Calculated properties

gas-phase oxidative addition TaHCp2 + GeH4 → TaH2(GeH3)Cp2 by ωB97X-D3(BJ) → q_Hirshfeld(Ta) in the first reactant 0.24 e, bond distance d(Ge–H) (reactant 2, reacting bond) 1.53 Å, Mayer bond index for the Ge-H bond that reacts in the second reactant 0.96, Hirshfeld partial charge on the Ge atom of the second reactant 0.24 e